Calculated properties

Crystal & Space group & Case & expt. & Method & Remark & Formation energy [eV] \\
\hline
Ge1 Si5 & No. 44 & neutral interstitial silicon (Si$_{i}$), 30-atom supercell, Si-rich conditions & - & SevenNet-0 (machine-learned potential) & - & 2.3 \\
ordered Sn$_{0.8}$Ge$_{0.2}$Se$_{0.2}$Te$_{0.8}$ & No. 8 & neutral selenium on the tin site (Se$_{Sn}$) (site 3 of 4), 30-atom simulation cell, with respect to the elemental phases & - & DFT (PBE) & doubtful: it includes the strain energy of another functional's geometry & 1.3 \\
B1 P1 & No. 44 & neutral boron vacancy (V$_{B}$), -1.2% biaxial (110) strain, 32-atom supercell, B-rich conditions & - & DFT (PBEsol) & - & 3.9 \\
Mo2S3Se & P3m1 & neutral S-on-Mo antisite (next to 6 S), 24-atom cell, from the pure elements & - & revTPSS & doubtful: it includes the strain energy of another functional's geometry & 6.6 \\
Au1 Bi1 Te4 & No. 10 & neutral gold vacancy (V$_{Au}$), 24-atom simulation cell, with respect to the elemental phases & - & SevenNet-0 (machine-learned potential) & - & 0.5 \\
rhombohedral LaOF & R-3m & neutral La vacancy, 24-atom cell, from the pure elements & - & DFT (PBEsol) & - & 14.2 \\
Ga2 N3 Y1 & No. 156 & neutral interstitial nitrogen (N$_{i}$), 24-atom simulation cell, with respect to the elemental phases & - & r2SCAN meta-GGA & - & 2.1 \\
monoclinic BaBiO3 & C2/m & neutral Bi vacancy (site 1 of 2), 30-atom cell, from the pure elements & - & r2SCAN meta-GGA & doubtful: it includes the strain energy of another functional's geometry & 4.6 \\
ordered Ga$_{0.5}$Al$_{0.5}$As$_{0.375}$Sb$_{0.625}$ & No. 1 & neutral gallium vacancy (V$_{Ga}$) (site 2 of 4), 32-atom simulation cell, with respect to the elemental phases & - & DFT (PBE) & - & 2.4 \\
O9 Pb3 Ti2 Zr1 & No. 6 & neutral lead vacancy (V$_{Pb}$) (6-fold site), 30-atom simulation cell, with respect to the elemental phases & - & r2SCAN meta-GGA & - & 4.2 \\
delta-TiH$_2$ & No. 225 & neutral hydrogen vacancy (V$_{H}$), 48-atom supercell, Ti-rich conditions & - & DFT (PBEsol) & - & 0.0 \\
Sr2SnS4 & Ama2 & neutral S-on-Sn antisite, 28-atom cell, from the pure elements & - & DFT (PBE) & - & 3.1 \\
B2 MnZn & Pm-3m & neutral Zn vacancy, 32-atom cell, Zn-rich & - & DFT (PBE) & - & 1.3 \\
lonsdaleite (C) & - & neutral vacancy (V$_{C}$), 72-atom simulation cell, with respect to the elemental phases & C (graphite, P63/mmc): vacancy formation energy 7 eV (experimental estimate) & SevenNet-l3i5 (machine-learned potential) & - & 5.4 \\
Nb1 Se4 W1 & No. 187 & neutral niobium on the tungsten site (Nb$_{W}$), 24-atom simulation cell, with respect to the elemental phases & - & PET-OMat-S (machine-learned potential) & doubtful: it includes the strain energy of another functional's geometry & -1.1 \\
Co1 Rh1 & No. 166 & neutral cobalt on the rhodium site (Co$_{Rh}$), 32-atom supercell, Rh-rich conditions & - & DFT (PBE) & - & -0.2 \\
rock salt HfN & - & neutral interstitial hydrogen atom (H$_{i}$), 32-atom supercell, N-rich conditions & - & PET-OMat-S (machine-learned potential) & - & 1.4 \\
ordered Cd$_{0.5}$Zn$_{0.5}$Sn$_{0.5}$Ge$_{0.5}$O$_3$ & No. 146 & neutral germanium vacancy (V$_{Ge}$), 40-atom simulation cell, with respect to the elemental phases & - & DFT (PBE) & - & 9.3 \\
GeSi7 & R3m & neutral Ge vacancy, 32-atom cell, Ge-rich & - & DFT-LDA & - & 3.2 \\
O3 Si1 Zn1 & No. 12 & neutral zinc on the silicon site (Zn$_{Si}$), 30-atom simulation cell, with respect to the elemental phases & - & DFT (PBE) & - & 7.4 \\
ordered MoSe$_{1.5}$Te$_{0.5}$ & No. 156 & neutral molybdenum vacancy (V$_{Mo}$) (next to 3 Se and 3 Te), 24-atom simulation cell, with respect to the elemental phases & - & r2SCAN+rVV10 & doubtful: it includes the strain energy of another functional's geometry & 3.9 \\
ordered InP$_{0.5}$As$_{0.5}$ & No. 156 & neutral interstitial indium (In$_{i}$), 32-atom simulation cell, with respect to the elemental phases & - & DFT (PBE) & doubtful & 2.1 \\
delafossite AgInO$_2$ & No. 166 & neutral indium vacancy (V$_{In}$), 28-atom simulation cell, with respect to the elemental phases & - & PW91 & doubtful: it includes the strain energy of another functional's geometry & 7.4 \\
Ge1 O4 Pb1 & No. 31 & neutral germanium vacancy (V$_{Ge}$), 24-atom simulation cell, with respect to the elemental phases & - & PET-OMat-S (machine-learned potential) & - & 10.2 \\